Computed values

When Co2 Lu1 Y1 in Pm, #6 is calculated with SevenNet-l3i5 (machine-learned potential), the highest zone-centre vibration of the computed cell is 194.9 cm⁻¹ and the energy of mixing from YCo and LuCo in the Cmcm structure is 4.320 meV/atom.